Computed values

Formula; System; Method; Remark; Result
gaseous Mg(EtCp)2; name: bis(ethylcyclopentadienyl)magnesium; ωB97M-V//ωB97X-D3(BJ); the ion is at best metastable; "Mg 3s character of the excess-electron orbital in the relaxed anion 74 %; C 2p character of the excess-electron orbital in the relaxed anion 5 %; portion of the geometry-optimised anion's extra-electron orbital falling outside the shells occupied in the free atoms 18 %; r_rms of the extra electron's orbital in the relaxed anion 2.5 Å"
gaseous MgCl(OSiMe3); name: chloro(trimethylsiloxo)magnesium; ωB97M-V//ωB97X-D3(BJ); -; "Mg 3s character of the excess-electron orbital in the relaxed anion 64 %; Cl 3p character of the excess-electron orbital in the relaxed anion 6 %; portion of the geometry-optimised anion's extra-electron orbital falling outside the shells occupied in the free atoms 24 %; r_rms of the extra electron's orbital in the relaxed anion 2.3 Å"